Calculated properties

r²SCAN+rVV10 gives Rh2Te6V (space group C2/m) an exfoliation energy (E_exf) of 23.0 meV/Å², an E_exfoliation of 91 meV atom⁻¹ and an exfoliation energy from a more stable stacking of 23.4 meV/Å².
r²SCAN+rVV10 predicts that MnSSe (space group R3m) has an exfoliation energy (E_exf) of 20.0 meV/Å², an E_exfoliation of 68 meV atom⁻¹, an exfoliation energy from a more stable stacking of 20.2 meV/Å² and a vacuum level shift ΔE_vac across the layer of 0.58 eV.
r²SCAN+rVV10 predicts that SnBiAs (space group C2/m) has an exfoliation energy (E_exf) of 63.1 meV/Å², an E_exfoliation of 149 meV atom⁻¹, a monolayer density of states at the Fermi level of 0.45 per eV per atom, a work function W of the 2D sheet of 4.75 eV and a layer height h from lowest to highest nucleus of 9.67 Å.
r²SCAN+U+rVV10 predicts that CrOCl (space group Pmmn) has an exfoliation energy (E_exf) of 15.2 meV/Å², an E_exfoliation of 31 meV atom⁻¹, an ionisation energy of the monolayer of 6.83 eV and an E_vac − E_CBM (monolayer) of 4.85 eV.
r²SCAN+rVV10 gives I6Na2Se (space group R-3) an exfoliation energy (E_exf) of 13.2 meV/Å², an E_exfoliation of 73 meV atom⁻¹ and an ionisation energy of the monolayer of 6.78 eV.
r²SCAN+rVV10 gives C10H10O5Pb (space group P-1) an exfoliation energy (E_exf) of 11.9 meV/Å², an E_exfoliation of 12 meV atom⁻¹ and an exfoliation energy E_exf with the layer frozen at its bulk geometry of 14.3 meV/Å².
r²SCAN+rVV10 gives CaSO4·2H2O (space group C2/c) an exfoliation energy (E_exf) of 38.6 meV/Å², an E_exfoliation of 51 meV atom⁻¹, an exfoliation energy E_exf with the layer frozen at its bulk geometry of 49.2 meV/Å², an ionisation energy of the monolayer of 7.05 eV and an E_vac − E_CBM (monolayer) of 1.13 eV.
r²SCAN+rVV10 predicts that TaTe2 (space group P-3m1) has an exfoliation energy (E_exf) of 24.1 meV/Å², an E_exfoliation of 95 meV atom⁻¹, a monolayer density of states at the Fermi level of 0.48 per eV per atom, a work function W of the 2D sheet of 4.50 eV and a single-layer total magnetization of 0.35 μB per formula unit.